First-principles data

Within rVV10, an atomically thin sheet of Ta₂NiS₄ (space group P-3m1, #164) (N = 2 layers) (remark: doubtful) is found to have a magnetocrystalline anisotropy energy per unit film area (positive for an easy axis) of -0.696 mJ/m².